First-principles data

With HSE06, we obtain for Zr on In's site next to a vacancy of In in bixbyite In2O3 (Ia-3) (charge -1, spin 1/2, on the In site with 6 O at a mean 2.18 Å and the In site with 6 O at a mean 2.19 Å, about C1 symmetry, nucleus: In with 6 O at 2.12 to 2.22 Å, 2.16 Å from the atom with the most spin) (remark: this charge is never the stable one) a quadrupole coupling eQVzz/h of ¹¹⁵In of -104 MHz, a field-gradient asymmetry η of 0.64, a net spin on the atom (in its Voronoi cell) of -0.006 electrons, a net s spin on the atom (in its PAW sphere) of -0.005 electrons, a net p spin on the atom (in its PAW sphere) of -0.007 electrons and a net d spin on the atom (in its PAW sphere) of 0.001 electrons.